First-principles data

Ru2ZnO6 [P42/mnm], Mo substituting for Ru, 1 in 8 by DFT-HSE06 (remark: doubtful: it includes the strain energy of another functional's geometry) → energy of substitution -4.61 eV
ZrPt5As [#123], Sn-for-As substitution, 1/4 substitution by vdW-DF3-opt2 (remark: doubtful: it includes the strain energy of another functional's geometry) → energy of substitution -0.43 eV
Cs2AgVS4 [#70], W-for-vanadium substitution, 1/4 substitution by TM (remark: doubtful: it includes the strain energy of another functional's geometry) → energy of substitution 1.87 eV
GaS [#166], Sb-for-S substitution, 1/26 substitution by DFT (LDA) (remark: doubtful: it includes the strain energy of another functional's geometry) → energy of substitution 2.53 eV
wolframite-type ScNbO4 [P2/c], Al substituting for Sc, 1 in 4 by r2SCAN+D3(BJ) → energy of substitution 2.12 eV
YIr3B2 [P6/mmm], C substituting for B, 1 in 12 by PET-MAD-S 1.6 (machine-learned potential) → energy of substitution 2.49 eV
WFe4Zn [#216], Mn-for-Fe substitution, 1/16 substitution by DFT-r2SCAN → energy of substitution 0.06 eV
Ta2Mo3S5Se5 [#1], Bi-for-Mo substitution (next to 4 S and 2 Se), 1/6 substitution by MS-PBEl (remark: doubtful: it includes the strain energy of another functional's geometry) → energy of substitution 4.43 eV